Calculated properties

Q: What does r2SCAN give for Sb substituting for Sn in Pb4SnS4Se [C2] (1 in 5) (remark: doubtful: the cells may differ in a second way, such as a distortion that only some of them made, so their differences needn't come from the stated change)?
A: The per-atom volume change ΔV/V_0 is 1.083 %.

Q: What does PBEsol give for titanium at the ytterbium position (Ti_{Yb}) in C15 YbCo2 (doped with 25% titanium)?
A: The per-atom volume change ΔV/V_0 is -4.417 %.

Q: What does r2SCAN give for Fe substituting for Co (next to 8 Co and 4 Nb) in TaNbCo5Ni [P4/mmm] (1 in 20) (remark: doubtful: the cells may be in different spin or electronic states, so their differences needn't come from the stated change)?
A: The per-atom volume change ΔV/V_0 is 1.553 %.

Q: What does PBEsol give for barium at the lanthanum position (Ba_{La}) in fergusonite LaNbO4 [No. 15] (1-in-4 replacement) (remark: doubtful)?
A: The per-atom volume change ΔV/V_0 is 3.477 %.

Q: What does r2SCAN give for Ge substituting for In (next to 4 As) in In4As3Sb [Pmm2] (1 in 16)?
A: The per-atom volume change ΔV/V_0 is -0.588 %.

Task: estimate the r2SCAN+D3(BJ) result for bismuth at the selenium position (Bi_{Se}) in NbSn4S8Se2 [No. 164] (1-in-6 replacement).
Answer: per-atom volume change ΔV/V_0 2.115 %

Q: What does r2SCAN give for gallium at the iron position (Ga_{Fe}) in FeIrO4 [No. 109] (1-in-4 replacement) (remark: doubtful: the cells may be in different spin or electronic states, so their differences needn't come from the stated change)?
A: The per-atom volume change ΔV/V_0 is 3.225 %.

Task: estimate the r2SCAN result for nitrogen at the oxygen position (N_{O}) (site 2 of 2) in LaAuOS [No. 4] (1-in-8 replacement) (remark: doubtful: the cells may differ in a second way, such as a distortion that only some of them made, so their differences needn't come from the stated change).
Answer: per-atom volume change ΔV/V_0 1.071 %